{"compound": "L1₂-ordered Pt3Ag", "system": "substitutional Ti on the Ag site, 1/8 substitution", "method": "mBEEF", "N(E) within ~0.4 eV of EF [states/eV per atom]": 0.813}
{"compound": "HfRh4Zn2Si", "space_group": "P4/mmm, no. 123", "method": "AM05", "N(E) within ~0.4 eV of EF [states/eV per atom]": 0.251}
{"compound": "AuAg4Ga", "space_group": "Amm2", "method": "BEEF-vdW", "N(E) within ~0.4 eV of EF [states/eV per atom]": 0.267}
{"compound": "ZrTi2C3", "space_group": "I4/mmm, no. 139", "system": "substitutional N on the C site (next to 2 Ti and 4 Zr), 1/15 substitution", "method": "DFT (PBEsol)", "N(E) within ~0.4 eV of EF [states/eV per atom]": 0.180}